Simulation summary

Crystal & Symmetry & Method & Result \\
\hline
RbGdSiSe$_{4}$ & P2$_{1}$, no. 4 & r2SCAN+rVV10 & per-atom electron population of the occupied Rb(4p) states 6.0; centre of gravity of the occupied Rb 4p states with respect to the top of the valence band -10.36 eV; per-atom electron population of the occupied Gd(5d) states 1.7; per-atom electron population of the occupied Gd(4f) states 7.1; centre of gravity of the occupied Gd 4f states with respect to the top of the valence band -4.59 eV; per-atom electron population of the occupied Si(3p) states 2.3 \\
DyTaO4 & C2/c & r2SCAN & per-atom electron population of the occupied Dy(5d) states 1.1; centre of gravity of the occupied Dy 5d states with respect to the top of the valence band -2.91 eV; per-atom electron population of the occupied Ta(5d) states 2.4; centre of gravity of the occupied Ta 5d states with respect to the top of the valence band -3.46 eV; per-atom electron population of the occupied O(2p) states 4.9; centre of gravity of the occupied O 2p states with respect to the top of the valence band -2.16 eV \\
rhombohedral dysprosium oxide fluoride & - & r2SCAN & per-atom electron population of the occupied Dy(5d) states 1.1; centre of gravity of the occupied Dy 5d states with respect to the top of the valence band -2.55 eV; per-atom electron population of the occupied O(2p) states 4.9; centre of gravity of the occupied O 2p states with respect to the top of the valence band -1.16 eV; per-atom electron population of the occupied F(2p) states 5.6; centre of gravity of the occupied F 2p states with respect to the top of the valence band -3.99 eV \\
NaMnZr$_{2}$F$_{11}$ & C2/m, no. 12 & r2SCAN+U & per-atom electron population of the occupied Mn(3d) states 5.1; centre of gravity of the occupied Mn 3d states with respect to the top of the valence band -1.33 eV; per-atom electron population of the occupied Zr(4d) states 1.5; centre of gravity of the occupied Zr 4d states with respect to the top of the valence band -5.28 eV; per-atom electron population of the occupied F(2p) states 5.6; centre of gravity of the occupied F 2p states with respect to the top of the valence band -4.13 eV \\
Ac$_{2}$AsO$_{2}$ & P-1, no. 2 & r2SCAN & per-atom electron population of the occupied As(4p) states 3.6; centre of gravity of the occupied As 4p states with respect to the top of the valence band -1.28 eV; per-atom electron population of the occupied O(2p) states 4.6; centre of gravity of the occupied O 2p states with respect to the top of the valence band -3.12 eV \\
trirhenium nonabromide & R-3m, no. 166 & r2SCAN+rVV10 & per-atom electron population of the occupied Re(5d) states 5.4; centre of gravity of the occupied Re 5d states with respect to the top of the valence band -3.40 eV; per-atom electron population of the occupied Br(4p) states 5.2; centre of gravity of the occupied Br 4p states with respect to the top of the valence band -2.94 eV \\
Pt$_{2}$PdGa & Fmmm, no. 69 & r2SCAN & per-atom electron population of the occupied Ga(4p) states 2.1; gallium 4p band centre (filled states only, Fermi level at zero) -4.46 eV \\
HfPt7Si2 & I4/mmm & r2SCAN & per-atom electron population of the occupied Hf(5d) states 2.9; hafnium 5d band centre (filled states only, Fermi level at zero) -4.07 eV; per-atom electron population of the occupied Pt(5d) states 9.0; platinum 5d band centre (filled states only, Fermi level at zero) -4.09 eV; per-atom electron population of the occupied Si(3p) states 2.8; silicon 3p band centre (filled states only, Fermi level at zero) -5.55 eV \\
La$_{3}$BiO$_{4}$Se$_{3}$ & Amm2, no. 38 & r2SCAN & per-atom electron population of the occupied Bi(6p) states 1.4; centre of gravity of the occupied Bi 6p states with respect to the top of the valence band -4.46 eV; per-atom electron population of the occupied O(2p) states 4.8; centre of gravity of the occupied O 2p states with respect to the top of the valence band -3.24 eV; per-atom electron population of the occupied Se(4p) states 4.5; centre of gravity of the occupied Se 4p states with respect to the top of the valence band -2.05 eV \\
Y$_{4}$Sc$_{3}$ & C2/m, no. 12 & r2SCAN & per-atom electron population of the occupied Y(4d) states 2.2; yttrium 4d band centre (filled states only, Fermi level at zero) -0.94 eV; per-atom electron population of the occupied Sc(3d) states 1.7; scandium 3d band centre (filled states only, Fermi level at zero) -0.79 eV \\
VCoRu$_{2}$ & P4/mmm, no. 123 & r2SCAN & per-atom electron population of the occupied V(3d) states 3.8; vanadium 3d band centre (filled states only, Fermi level at zero) -2.30 eV; per-atom electron population of the occupied Co(3d) states 7.7; cobalt 3d band centre (filled states only, Fermi level at zero) -2.31 eV; per-atom electron population of the occupied Ru(4d) states 7.3; ruthenium 4d band centre (filled states only, Fermi level at zero) -3.05 eV \\
Mg$_{3}$RuO$_{6}$ & R-3, no. 148 & r2SCAN & per-atom electron population of the occupied Ru(4d) states 5.4; ruthenium 4d band centre (filled states only, Fermi level at zero) -4.92 eV; per-atom electron population of the occupied O(2p) states 5.1; oxygen 2p band centre (filled states only, Fermi level at zero) -2.77 eV \\
La$_{3}$Ni$_{2}$Rh$_{7}$ & R-3m, no. 166 & r2SCAN & per-atom electron population of the occupied Rh(4d) states 8.3; rhodium 4d band centre (filled states only, Fermi level at zero) -2.41 eV \\
ordered SrPd$_{2}$In$_{0.5}$Ga$_{1.5}$ & P-4m2, no. 115 & r2SCAN & per-atom electron population of the occupied Pd(4d) states 9.4; palladium 4d band centre (filled states only, Fermi level at zero) -3.28 eV; per-atom electron population of the occupied In(5s) states 1.2; indium 5s band centre (filled states only, Fermi level at zero) -5.63 eV; per-atom electron population of the occupied In(5p) states 2.1; indium 5p band centre (filled states only, Fermi level at zero) -2.85 eV \\
C$_{12}$H$_{24}$CoN$_{18}$O$_{10}$ & P-1, no. 2 & r2SCAN+rVV10 & per-atom electron population of the occupied Co(3d) states 7.2; centre of gravity of the occupied Co 3d states with respect to the top of the valence band -1.80 eV; per-atom electron population of the occupied C(2p) states 1.8; centre of gravity of the occupied C 2p states with respect to the top of the valence band -6.80 eV; per-atom electron population of the occupied O(2p) states 5.0; centre of gravity of the occupied O 2p states with respect to the top of the valence band -5.31 eV \\
Bi4GeS7 & P-3m1 & r2SCAN+rVV10 & per-atom electron population of the occupied Bi(6s) states 2.0; centre of gravity of the occupied Bi 6s states with respect to the top of the valence band -10.18 eV; per-atom electron population of the occupied Bi(6p) states 2.2; per-atom electron population of the occupied Ge(4s) states 1.9; centre of gravity of the occupied Ge 4s states with respect to the top of the valence band -6.35 eV; per-atom electron population of the occupied Ge(4p) states 1.8 \\
Ba$_{2}$CaReO$_{6}$ & P-1, no. 2 & r2SCAN & per-atom electron population of the occupied Ba(5p) states 5.9; centre of gravity of the occupied Ba 5p states with respect to the top of the valence band -13.21 eV; per-atom electron population of the occupied Re(5d) states 4.0; centre of gravity of the occupied Re 5d states with respect to the top of the valence band -6.33 eV; per-atom electron population of the occupied O(2p) states 5.1; centre of gravity of the occupied O 2p states with respect to the top of the valence band -4.39 eV \\
CaScMo$_{2}$O$_{8}$ & I-4, no. 82 & r2SCAN+U & per-atom electron population of the occupied Sc(3d) states 1.1; centre of gravity of the occupied Sc 3d states with respect to the top of the valence band -4.66 eV; per-atom electron population of the occupied Mo(4d) states 3.4; centre of gravity of the occupied Mo 4d states with respect to the top of the valence band -5.73 eV; per-atom electron population of the occupied O(2p) states 4.9; centre of gravity of the occupied O 2p states with respect to the top of the valence band -4.28 eV \\
Ag4SnP10 & R3m & r2SCAN & per-atom electron population of the occupied P(3p) states 3.5; phosphorus 3p band centre (filled states only, Fermi level at zero) -4.58 eV \\
MgPd$_{4}$Sn$_{5}$ & C2/m, no. 12 & r2SCAN & per-atom electron population of the occupied Pd(4d) states 9.4; palladium 4d band centre (filled states only, Fermi level at zero) -3.70 eV; per-atom electron population of the occupied Sn(5s) states 1.5; tin 5s band centre (filled states only, Fermi level at zero) -7.63 eV; per-atom electron population of the occupied Sn(5p) states 2.6; tin 5p band centre (filled states only, Fermi level at zero) -3.73 eV \\
Ba2AuGa3Al4 & P-4m2 & r2SCAN & per-atom electron population of the occupied Ba(5p) states 5.9; barium 5p band centre (filled states only, Fermi level at zero) -13.42 eV; per-atom electron population of the occupied Au(5d) states 9.6; gold 5d band centre (filled states only, Fermi level at zero) -5.07 eV; per-atom electron population of the occupied Ga(4s) states 1.2; gallium 4s band centre (filled states only, Fermi level at zero) -6.48 eV \\
BaSr$_{2}$BiN & P4/mmm, no. 123 & r2SCAN+rVV10 & per-atom electron population of the occupied Ba(5p) states 5.9; barium 5p band centre (filled states only, Fermi level at zero) -13.49 eV; per-atom electron population of the occupied Bi(6s) states 1.8; bismuth 6s band centre (filled states only, Fermi level at zero) -10.45 eV; per-atom electron population of the occupied Bi(6p) states 4.8; bismuth 6p band centre (filled states only, Fermi level at zero) -1.98 eV \\
La2Y2Au3 & I213 & r2SCAN & per-atom electron population of the occupied La(5d) states 2.4; lanthanum 5d band centre (filled states only, Fermi level at zero) -2.07 eV; per-atom electron population of the occupied La(4f) states 0.2; lanthanum 4f band centre (filled states only, Fermi level at zero) -1.96 eV; per-atom electron population of the occupied Y(4d) states 1.9; yttrium 4d band centre (filled states only, Fermi level at zero) -2.04 eV \\
Te$_{2}$O$_{3}$F$_{2}$ & P-1, no. 2 & r2SCAN+rVV10 & per-atom electron population of the occupied F(2p) states 5.6; centre of gravity of the occupied F 2p states with respect to the top of the valence band -3.76 eV \\
GdCo3Ga2 & P6/mmm & r2SCAN & per-atom electron population of the occupied Gd(5d) states 2.3; gadolinium 5d band centre (filled states only, Fermi level at zero) -2.91 eV; per-atom electron population of the occupied Gd(4f) states 7.0; gadolinium 4f band centre (filled states only, Fermi level at zero) -5.11 eV; per-atom electron population of the occupied Co(3d) states 7.8; cobalt 3d band centre (filled states only, Fermi level at zero) -2.34 eV \\
C$_{12}$H$_{14}$Cl$_{8}$N$_{2}$Sb$_{2}$ & P-1, no. 2 & r2SCAN+rVV10 & per-atom electron population of the occupied Sb(5p) states 1.6; centre of gravity of the occupied Sb 5p states with respect to the top of the valence band -3.76 eV; per-atom electron population of the occupied C(2p) states 2.7; centre of gravity of the occupied C 2p states with respect to the top of the valence band -5.59 eV; per-atom electron population of the occupied Cl(3p) states 5.5; centre of gravity of the occupied Cl 3p states with respect to the top of the valence band -2.20 eV \\
Zr$_{2}$VRu$_{5}$B$_{2}$ & P4/mbm, no. 127 & r2SCAN & per-atom electron population of the occupied B(2p) states 2.4; boron 2p band centre (filled states only, Fermi level at zero) -4.07 eV \\
Y$_{2}$CrAuC & P4/mmm, no. 123 & r2SCAN & per-atom electron population of the occupied C(2p) states 3.4; carbon 2p band centre (filled states only, Fermi level at zero) -2.86 eV \\
Ni7Sn2SiP2 & I4/mmm & r2SCAN & per-atom electron population of the occupied Si(3p) states 3.1; silicon 3p band centre (filled states only, Fermi level at zero) -5.06 eV; per-atom electron population of the occupied P(3p) states 3.7; phosphorus 3p band centre (filled states only, Fermi level at zero) -4.26 eV \\
CsSb(PO$_{4}$)$_{2}$ & P-3, no. 147 & r2SCAN & per-atom electron population of the occupied P(3p) states 1.1; centre of gravity of the occupied P 3p states with respect to the top of the valence band -5.08 eV; per-atom electron population of the occupied O(2p) states 5.1; centre of gravity of the occupied O 2p states with respect to the top of the valence band -2.78 eV \\
Hf$_{3}$MnFe$_{2}$ & P4/mmm, no. 123 & r2SCAN & per-atom electron population of the occupied Hf(5d) states 3.2; hafnium 5d band centre (filled states only, Fermi level at zero) -2.25 eV; per-atom electron population of the occupied Mn(3d) states 5.7; manganese 3d band centre (filled states only, Fermi level at zero) -2.29 eV; per-atom electron population of the occupied Fe(3d) states 6.9; iron 3d band centre (filled states only, Fermi level at zero) -1.60 eV \\
NaPtO$_{3}$ & R-3, no. 148 & r2SCAN & per-atom electron population of the occupied Pt(5d) states 7.3; platinum 5d band centre (filled states only, Fermi level at zero) -4.63 eV; per-atom electron population of the occupied O(2p) states 4.9; oxygen 2p band centre (filled states only, Fermi level at zero) -3.50 eV \\